DFT results

CdZnSSe (Pmm2), under biaxial strain of -1.2% in the (001) plane | PBEsol | strain energy per atom 1.543 meV/atom | average in-plane stress (σ_xx + σ_yy)/2 (tensile > 0) -0.773 GPa
ScAl3N4 (R3m), +0.75% biaxial strain in the (0001) plane | r²SCAN | strain energy per atom 1.675 meV/atom | average in-plane stress (σ_xx + σ_yy)/2 (tensile > 0) 3.103 GPa
indium gallium zinc oxide InGaZnO4 (R3m), under biaxial strain of -3% in the (0001) plane | SevenNet-0 (machine-learned potential) | strain energy per atom 18.11 meV/atom | average in-plane stress (σ_xx + σ_yy)/2 (tensile > 0) -8.348 GPa
In3GaAsPSb2 (Cm), under biaxial strain of -1.5% in the (001) plane | r²SCAN | strain energy per atom 3.970 meV/atom | average in-plane stress (σ_xx + σ_yy)/2 (tensile > 0) -1.464 GPa
Li2TeIBr5 (Cm), uniaxial strain ∥ [100]: +2%, transverse dimensions constant | PET-OMat-S+D3(BJ) (machine-learned potential) | strain energy per atom 1.539 meV/atom | tension-positive uniaxial stress 0.826 GPa
In3Al2AsSb4 (R3m), -1% biaxial strain in the (0001) plane | r²SCAN | strain energy per atom 2.154 meV/atom | average in-plane stress (σ_xx + σ_yy)/2 (tensile > 0) -1.114 GPa
scandium indium gallium nitride ScIn2GaN4 (C2/m), under biaxial strain of +3% in the (010) plane | r²SCAN | strain energy per atom 24.74 meV/atom | average in-plane stress (σ_xx + σ_yy)/2 (tensile > 0) 10.84 GPa
rubidium thallium indium chloride RbTlIn2Cl4 (P2/m), under biaxial strain of +2.4% in the (010) plane | LDA | strain energy per atom 3.509 meV/atom | average in-plane stress (σ_xx + σ_yy)/2 (tensile > 0) 0.755 GPa
wurtzite-derived Mg2PN3, under biaxial strain of -1% in the (100) plane | PBEsol | strain energy per atom 1.992 meV/atom | average in-plane stress (σ_xx + σ_yy)/2 (tensile > 0) -2.801 GPa
Zn2SnSiO6 (R3), under biaxial strain of +3.6% in the (11-20) plane | CHGNet 0.3.0+D3(BJ) (machine-learned potential) | strain energy per atom 20.03 meV/atom | average in-plane stress (σ_xx + σ_yy)/2 (tensile > 0) 8.737 GPa
magnesium cadmium mercury selenide MgCdHg2Se4 (I-42m), -1.6% [100] uniaxial strain | PET-OMAD-S+D3(BJ) (machine-learned potential) | strain energy per atom 0.375 meV/atom | tension-positive uniaxial stress -0.278 GPa
chalcopyrite ZnGeSb2, under biaxial strain of +3% in the (001) plane | LDA | strain energy per atom 12.32 meV/atom | average in-plane stress (σ_xx + σ_yy)/2 (tensile > 0) 2.331 GPa